Calculated properties

crystal, case, functional, remark, "lutetium dissolution energy (bixbyite Lu2O3 in, monoclinic HfO2 out) [eV per Lu]", magnitude of the doping-induced change in the vacuum-level step [eV]
a free-standing (101) film of 6 cation layers cut from tetragonal (P42/nmc) Hf0.5Zr0.5O2, "indexed on a 3.6 × 3.6 × 5.2 Å cell, Hf and Zr in alternate planes, bare, doped with 2 Lu for Hf and 1 O vacancy per 45 Å² cell, dopants in the middle layers", PBEsol on r2SCAN+rVV10 geometries, not checked against measurements; the doped film is only metastable; includes a rearrangement of a face, -0.110, 0.37